DFT results

Calculations on VTa8 [I4/mmm] with DFT (PBEsol) yield a C<sub>33</sub> of 287.1 GPa, a C<sub>44</sub> of 69.13 GPa, a Poisson's ratio (Hill) of 0.355, a polycrystalline P-wave velocity of 4.267 km s⁻¹, a shear sound speed (polycrystalline) of 2.021 km s⁻¹ and a Debye temperature Θ<sub>D</sub> from the average sound velocity of 262.3 K.
Calculations on NbPd5Si [P4/mmm] with r2SCAN meta-GGA yield a C<sub>33</sub> of 280.7 GPa, a C<sub>44</sub> of 62.04 GPa, a Poisson's ratio (Hill) of 0.362, a polycrystalline P-wave velocity of 5.219 km s⁻¹, a shear sound speed (polycrystalline) of 2.427 km s⁻¹ and a Debye temperature Θ<sub>D</sub> from the average sound velocity of 327.9 K.
Calculations on silver gallium sulfide [P-4m2, No. 115] with vdW-DF-cx yield a C<sub>33</sub> of 102.9 GPa, a C<sub>44</sub> of 18.21 GPa, a Poisson's ratio (Hill) of 0.386, a polycrystalline P-wave velocity of 4.448 km s⁻¹, a shear sound speed (polycrystalline) of 1.917 km s⁻¹ and a Debye temperature Θ<sub>D</sub> from the average sound velocity of 231.8 K. In experiments on AgGaS2 (I-42d), the Poisson's ratio is 0.37 and the Debye temperature is 255 K (T -> 0 K).
Calculations on Sb<sub>2</sub>S<sub>2</sub>Se [R-3m, No. 166] with r²SCAN+D3(BJ) yield a C<sub>33</sub> of 38.33 GPa, a C<sub>44</sub> of 19.23 GPa and a Poisson's ratio (Hill) of 0.246.
Calculations on LiIrPb2O6 [R3] with r2SCAN meta-GGA yield a C<sub>33</sub> of 67.37 GPa, a C<sub>44</sub> of 32.36 GPa, a Poisson's ratio (Hill) of 0.281, a polycrystalline P-wave velocity of 3.531 km s⁻¹, a shear sound speed (polycrystalline) of 1.947 km s⁻¹ and a Debye temperature Θ<sub>D</sub> from the average sound velocity of 277.8 K.
With DFT (PBEsol), we obtain for Ga<sub>4</sub>CuCo<sub>2</sub>Ir [R-3m, No. 166] a C<sub>33</sub> of 320.6 GPa, a C<sub>44</sub> of 23.10 GPa, a Poisson's ratio (Hill) of 0.422, a polycrystalline P-wave velocity of 4.601 km s⁻¹, a shear sound speed (polycrystalline) of 1.690 km s⁻¹ and a Debye temperature Θ<sub>D</sub> from the average sound velocity of 246.4 K.
With DFT-LDA, we obtain for LiRbGeF<sub>6</sub> [P312, No. 149] a C<sub>33</sub> of 66.45 GPa, a C<sub>44</sub> of 21.99 GPa, a Poisson's ratio (Hill) of 0.337, a polycrystalline P-wave velocity of 4.220 km s⁻¹, a shear sound speed (polycrystalline) of 2.091 km s⁻¹ and a Debye temperature Θ<sub>D</sub> from the average sound velocity of 289.1 K.
With r2SCAN meta-GGA, we obtain for PdRhP [P4/nmm, No. 129] (on the lattice of RhPdAs) a C<sub>33</sub> of 192.2 GPa, a C<sub>44</sub> of 12.47 GPa and a Poisson's ratio (Hill) of 0.328.
Calculations on ZrB<sub>2</sub>C [R-3m, No. 166] with DFT-LDA yield a C<sub>33</sub> of 384.3 GPa, a C<sub>44</sub> of 65.98 GPa, a Poisson's ratio (Hill) of 0.265, a polycrystalline P-wave velocity of 8.570 km s⁻¹, a shear sound speed (polycrystalline) of 4.843 km s⁻¹ and a Debye temperature Θ<sub>D</sub> from the average sound velocity of 753.4 K.
Calculations on Ti5SSe9 [P3m1] with r²SCAN+D3(BJ) yield a C<sub>33</sub> of 38.14 GPa, a C<sub>44</sub> of 14.39 GPa and a Poisson's ratio (Hill) of 0.214.
With r2SCAN meta-GGA, we obtain for VHfSi [P4/nmm, No. 129] a C<sub>33</sub> of 359.9 GPa, a C<sub>44</sub> of 118.3 GPa and a Poisson's ratio (Hill) of 0.303.
Calculations on SiSb<sub>4</sub>S<sub>7</sub> [P-3m1, No. 164] with rev-vdW-DF2 yield a C<sub>33</sub> of 43.26 GPa, a C<sub>44</sub> of 23.36 GPa and a Poisson's ratio (Hill) of 0.227.
Calculations on InPd<sub>5</sub>Lu<sub>4</sub> [P4/mmm, No. 123] (on the lattice of Sc4Pd5In) with r2SCAN meta-GGA yield a C<sub>33</sub> of 232.7 GPa, a C<sub>44</sub> of 59.42 GPa, a Poisson's ratio (Hill) of 0.351, a polycrystalline P-wave velocity of 4.364 km s⁻¹, a shear sound speed (polycrystalline) of 2.093 km s⁻¹ and a Debye temperature Θ<sub>D</sub> from the average sound velocity of 268.4 K.
Calculations on HfZrSi [I4/mmm, No. 139] (on the lattice of ZrTiSi) with r2SCAN meta-GGA yield a C<sub>33</sub> of 383.4 GPa, a C<sub>44</sub> of 94.73 GPa and a Poisson's ratio (Hill) of 0.300.
Calculations on CuPt<sub>4</sub>Ir<sub>3</sub> [P4/mmm, No. 123] (on the lattice of Co3Pt4Cu) with DFT (PBEsol) yield a C<sub>33</sub> of 580.4 GPa, a C<sub>44</sub> of 234.3 GPa, a Poisson's ratio (Hill) of 0.337, a polycrystalline P-wave velocity of 5.530 km s⁻¹, a shear sound speed (polycrystalline) of 2.746 km s⁻¹ and a Debye temperature Θ<sub>D</sub> from the average sound velocity of 389.8 K.
With r2SCAN meta-GGA, we obtain for Al<sub>5</sub>Cu<sub>3</sub>NiRu [P4mm, No. 99] a C<sub>33</sub> of 227.6 GPa, a C<sub>44</sub> of 116.1 GPa, a Poisson's ratio (Hill) of 0.268, a polycrystalline P-wave velocity of 6.570 km s⁻¹, a shear sound speed (polycrystalline) of 3.698 km s⁻¹ and a Debye temperature Θ<sub>D</sub> from the average sound velocity of 523.9 K.
With DFT (PBEsol), we obtain for In<sub>4</sub>RhLa<sub>2</sub>Ge<sub>2</sub> [I4/mmm, No. 139] a C<sub>33</sub> of 156.9 GPa, a C<sub>44</sub> of 37.17 GPa, a Poisson's ratio (Hill) of 0.266, a polycrystalline P-wave velocity of 4.166 km s⁻¹, a shear sound speed (polycrystalline) of 2.352 km s⁻¹ and a Debye temperature Θ<sub>D</sub> from the average sound velocity of 271.5 K.
Calculations on AlNb<sub>4</sub>GeC<sub>2</sub> [P-6m2, No. 187] with HSEsol yield a C<sub>33</sub> of 321.6 GPa, a C<sub>44</sub> of 177.4 GPa, a Poisson's ratio (Hill) of 0.251, a polycrystalline P-wave velocity of 7.164 km s⁻¹, a shear sound speed (polycrystalline) of 4.132 km s⁻¹ and a Debye temperature Θ<sub>D</sub> from the average sound velocity of 566.3 K.
Calculations on AlCd<sub>3</sub>Pt<sub>4</sub> [I4/mmm, No. 139] with HSEsol yield a C<sub>33</sub> of 248.8 GPa, a C<sub>44</sub> of 76.39 GPa, a Poisson's ratio (Hill) of 0.340, a polycrystalline P-wave velocity of 4.235 km s⁻¹, a shear sound speed (polycrystalline) of 2.084 km s⁻¹ and a Debye temperature Θ<sub>D</sub> from the average sound velocity of 277.1 K.
Calculations on Cu<sub>2</sub>WTi<sub>3</sub> [P4/mmm, No. 123] with r2SCAN meta-GGA yield a C<sub>33</sub> of 171.1 GPa, a C<sub>44</sub> of 66.67 GPa, a Poisson's ratio (Hill) of 0.360, a polycrystalline P-wave velocity of 5.047 km s⁻¹, a shear sound speed (polycrystalline) of 2.363 km s⁻¹ and a Debye temperature Θ<sub>D</sub> from the average sound velocity of 321.5 K.
With r2SCAN meta-GGA, we obtain for Al5PtNi2 [I4/mmm] a C<sub>33</sub> of 197.0 GPa, a C<sub>44</sub> of 81.08 GPa, a Poisson's ratio (Hill) of 0.310, a polycrystalline P-wave velocity of 6.014 km s⁻¹, a shear sound speed (polycrystalline) of 3.158 km s⁻¹ and a Debye temperature Θ<sub>D</sub> from the average sound velocity of 444.2 K.
With DFT (PBEsol), we obtain for Cs<sub>3</sub>ClBr<sub>2</sub> [P-3m1, No. 164] a C<sub>33</sub> of 17.56 GPa, a C<sub>44</sub> of 10.00 GPa, a Poisson's ratio (Hill) of 0.304, a polycrystalline P-wave velocity of 2.395 km s⁻¹, a shear sound speed (polycrystalline) of 1.271 km s⁻¹ and a Debye temperature Θ<sub>D</sub> from the average sound velocity of 119.3 K.
With DFT (PBEsol), we obtain for La4Ni6Au2SiGe7 [I-42m] a C<sub>33</sub> of 192.2 GPa, a C<sub>44</sub> of 70.79 GPa, a Poisson's ratio (Hill) of 0.299, a polycrystalline P-wave velocity of 4.785 km s⁻¹, a shear sound speed (polycrystalline) of 2.561 km s⁻¹ and a Debye temperature Θ<sub>D</sub> from the average sound velocity of 328.9 K.
Calculations on Ni<sub>4</sub>Re [I4/m, No. 87] with r2SCAN meta-GGA yield a C<sub>33</sub> of 374.2 GPa, a C<sub>44</sub> of 178.7 GPa, a Poisson's ratio (Hill) of 0.300, a polycrystalline P-wave velocity of 5.922 km s⁻¹, a shear sound speed (polycrystalline) of 3.166 km s⁻¹ and a Debye temperature Θ<sub>D</sub> from the average sound velocity of 471.1 K.